[r²SCAN] BaLuMn2O6 (Cmmm): net spin moment = 0.7 μ_B/atom